Simulation summary

Rb2AuBi in Cmcm was studied in LDA (remark: without LO-TO splitting), where its highest phonon wavenumber at q = 0 (without LO–TO splitting) equals 166 cm^-1.
Within r2SCAN, Na2MgHfTe4 in P2/m (remark: without LO-TO splitting) is found to have a highest phonon wavenumber at q = 0 (without LO–TO splitting) of 225 cm^-1.
Within PBEsol, TaAu5 in P-62m (remark: without LO-TO splitting) is found to have a highest phonon wavenumber at q = 0 (without LO–TO splitting) of 158 cm^-1.
Within r2SCAN, In2ZrF6 in C2/m (remark: without LO-TO splitting) is found to have a highest phonon wavenumber at q = 0 (without LO–TO splitting) of 579 cm^-1.
Within r2SCAN, YAl2 in P6/mmm ((0001) in-plane biaxial strain of +2%, no out-of-plane cell relaxation) (remark: without LO-TO splitting) is found to have a highest phonon wavenumber at q = 0 (without LO–TO splitting) of 340 cm^-1.
Within PBEsol, Sr2MnPbTe4 in P2/m (remark: without LO-TO splitting) is found to have a highest phonon wavenumber at q = 0 (without LO–TO splitting) of 144 cm^-1.
LuPt3B in P4mm was studied in PBEsol (remark: without LO-TO splitting), where its highest phonon wavenumber at q = 0 (without LO–TO splitting) equals 647 cm^-1.
ZrAgAl in P-6m2 (+1.5% uniaxial strain along [0001], other dimensions held) was studied in BLYP (remark: without LO-TO splitting), where its highest phonon wavenumber at q = 0 (without LO–TO splitting) equals 278 cm^-1.
MoSiGe in P3212 was studied in LDA (remark: without LO-TO splitting), where its highest phonon wavenumber at q = 0 (without LO–TO splitting) equals 361 cm^-1.
Within r2SCAN, ordered AlP0.5Sb0.5 in R3m (3 GPa) (remark: without LO-TO splitting) is found to have a highest phonon wavenumber at q = 0 (without LO–TO splitting) of 440 cm^-1.
Within r2SCAN, CdPb4S2Se3 in Imm2 (on the lattice of CdHg4S2Se3) (remark: without LO-TO splitting) is found to have a highest phonon wavenumber at q = 0 (without LO–TO splitting) of 288 cm^-1.
Within PET-OMAD-S (machine-learned potential), TaVC2 in Pmmn (remark: without LO-TO splitting) is found to have a highest phonon wavenumber at q = 0 (without LO–TO splitting) of 693 cm^-1.
CaIn2B2O7 in R32 (at 2 GPa) was studied in PBEsol (remark: without LO-TO splitting), where its highest phonon wavenumber at q = 0 (without LO–TO splitting) equals 1262 cm^-1.
Within HISS, KAg3ZrSe4 in P-43m (remark: without LO-TO splitting) is found to have a highest phonon wavenumber at q = 0 (without LO–TO splitting) of 290 cm^-1.
Within LDA, C2INO in P-1 (8 GPa) (remark: doubtful: it relaxed to a cell whose proportions differ from the given one's by over 8%; without LO-TO splitting) is found to have a highest phonon wavenumber at q = 0 (without LO–TO splitting) of 2209 cm^-1.
Within rev-vdW-DF2, Pb2SnSe2Te in P-3m1 (remark: without LO-TO splitting) is found to have a highest phonon wavenumber at q = 0 (without LO–TO splitting) of 137 cm^-1.
MgHfSiO5 in Cc was studied in r²SCAN+D3(BJ) (remark: without LO-TO splitting), where its highest phonon wavenumber at q = 0 (without LO–TO splitting) equals 1004 cm^-1.
NiAg8 in I4/mmm was studied in PBEsol (remark: without LO-TO splitting), where its highest phonon wavenumber at q = 0 (without LO–TO splitting) equals 176 cm^-1.
Within r2SCAN, SrMg2Au in Cmcm (remark: without LO-TO splitting) is found to have a highest phonon wavenumber at q = 0 (without LO–TO splitting) of 241 cm^-1.
MgCdZn3O5 in R3m was studied in r2SCAN (remark: without LO-TO splitting), where its highest phonon wavenumber at q = 0 (without LO–TO splitting) equals 638 cm^-1.
Within r2SCAN, CdSn2As2 in R-3m (strained +4.5% in shear between [11-20] and [1-100]) (remark: without LO-TO splitting) is found to have a highest phonon wavenumber at q = 0 (without LO–TO splitting) of 184 cm^-1.
Within rVV10, Mo3S3Se2Te in P3m1 (uniaxially strained by +1.6% along [1-100]) (remark: without LO-TO splitting) is found to have a highest phonon wavenumber at q = 0 (without LO–TO splitting) of 418 cm^-1.
Within PBEsol, Si2S3O in C2 (biaxially strained by +3% in the (010) plane) (remark: without LO-TO splitting) is found to have a highest phonon wavenumber at q = 0 (without LO–TO splitting) of 914 cm^-1.
SrCaCu2Si2 in P4mm was studied in PBEsol (remark: without LO-TO splitting), where its highest phonon wavenumber at q = 0 (without LO–TO splitting) equals 295 cm^-1.
Sn2GeSSe5 in P3m1 was studied in r²SCAN+rVV10 (remark: without LO-TO splitting), where its highest phonon wavenumber at q = 0 (without LO–TO splitting) equals 326 cm^-1.
Ir3Pb2Al in P4/mmm was studied in HSE06 (remark: without LO-TO splitting), where its highest phonon wavenumber at q = 0 (without LO–TO splitting) equals 341 cm^-1.
Mg3BN3 in P4/mmm (P4/mmm starting geometry) was studied in r2SCAN (remark: without LO-TO splitting), where its highest phonon wavenumber at q = 0 (without LO–TO splitting) equals 1778 cm^-1.
B2Al4P5As in P3m1 (biaxially strained by +0.75% in the (0001) plane) was studied in HSE06 (remark: without LO-TO splitting), where its highest phonon wavenumber at q = 0 (without LO–TO splitting) equals 729 cm^-1.
In3Ga2P4Sb in Cm (+1.5% shear strain between [100] and [010]) was studied in HSE06 (remark: without LO-TO splitting), where its highest phonon wavenumber at q = 0 (without LO–TO splitting) equals 360 cm^-1.
TiRh5 in Cmmm (uniaxially strained by -1% along [001]) was studied in r2SCAN (remark: without LO-TO splitting), where its highest phonon wavenumber at q = 0 (without LO–TO splitting) equals 257 cm^-1.
SnCdZnO3 in P-3m1 was studied in HISS (remark: without LO-TO splitting), where its highest phonon wavenumber at q = 0 (without LO–TO splitting) equals 504 cm^-1.
MgRu2Ge2 in I4/mmm was studied in HISS (remark: without LO-TO splitting), where its highest phonon wavenumber at q = 0 (without LO–TO splitting) equals 311 cm^-1.